Calculated properties

Mg2Ir2LiZn3 (space group C222); r2SCAN (remark: doubtful: the cell and its end members may not have kept one structure); energy of mixing from MgIrZn2 and MgIrLi2 in the I4/mmm structure: -26.93 meV/atom
intermetallic MgIrLiZn (space group #22); WC (remark: doubtful: it includes the strain energy of another functional's geometry); energy of mixing from MgIrZn2 and MgIrLi2 in the I4/mmm structure: -51.35 meV/atom